With r2SCAN, we obtain for La$_2$IrGe$_3$ (#25) a states at Fermi level with spin-orbit coupling of 0.50 per eV per atom.

Calculations on Zr3CoGe2 (Pnma) with r2SCAN yield a resistivity times mean free path along worst axis of 70.3 ×10⁻¹⁶ Ω m².

With r2SCAN, we obtain for Ca$_2$Zn$_2$In (#65) a states at the Fermi level per eV per atom of its element (Ca 3d) of 0.47, a states at the Fermi level per eV per atom of its element (Zn 3d) of 0.006, a states at the Fermi level per eV per atom of its element (In 5s) of 0.041 and a states at the Fermi level per eV per atom of its element (In 5p) of 0.57.

Calculations on AgHg$_4$F$_{10}$ (#12) with HSE06 yield a computed least direct gap of 2.55 eV and a computed band gap with spin-orbit coupling of 2.53 eV.

Calculations on RbNiRhCl$_6$ (#149) with r2SCAN+U+rVV10 yield a Curie Weiss temperature of 0.52 K.

Calculations on BaYAgTe$_3$ (#11) with r2SCAN+rVV10 yield a hole mass (along b) of 0.26 m_e, a hole mass (at 18° from the normal to the bc plane) of 1.0 m_e and a hole mass (at 18° from c) of 2.9 m_e.

With r2SCAN, we obtain for ScTiPd$_2$ (#225) a nearest neighbours (Sc–Pd) of 2.79 Å and a nearest neighbours (Ti–Pd) of 2.79 Å.

With r2SCAN, we obtain for PdCu4Au (F-43m) an interband ε2 (0.5 eV) of 35, an interband ε2 (0.75 eV) of 25, an interband ε2 (1 eV) of 14, an interband ε2 (1.25 eV) of 7.8, an interband ε2 (1.5 eV) of 21 and an interband ε2 (2 eV) of 24.